ωB97M-V/SMD//B3LYP-D4 with no outer waters run on aqueous [SnF2(H2O)4]²⁺, octahedral, singlet finished: Wiberg bond order of the Sn–F bond = 0.56, lowest Sn–H2O bond order (Wiberg) = 0.39, Sn–H₂O Wiberg bond order (highest value) = 0.40